First-principles data

DD-r²SCAN gives a vacancy of Ca next to a vacancy of F in CaF2 (space group Fm-3m) (in its lowest form at each charge) (remark: the supercell may bias an open shell's anisotropy; not checked against measurements) a change in formation energy per unit tensile biaxial strain in the (001) plane for charge state -2 with the Fermi level at the valence band maximum of -152 meV/%, a minimum ∂E_form/∂ε over orientations, uniaxial tension along [110] with lateral relaxation, charge state -2, Fermi level at E_v of -45 meV/% and a formation energy change per unit tensile strain under [110] uniaxial stress, highest value over orientations, q = -2, E_F at the valence band maximum of -40 meV/%.
hybrid DFT (HSE06) predicts that an Os-for-Ga substitution (Os_Ga) in indium gallium zinc oxide (InGaZnO4) (space group P2/m, no. 10) (chemically ordered cations, lowest-energy relaxed structure in each charge state) (remark: the supercell may bias an open shell's anisotropy; not checked against measurements) has a change in formation energy per unit tensile biaxial strain in the (001) plane for charge state +2 with the Fermi level at the valence band maximum of 37 meV/% and a strain derivative of the defect formation energy under uniaxial tension along [100], charge state +2, Fermi level at the VBM of 0 meV/%.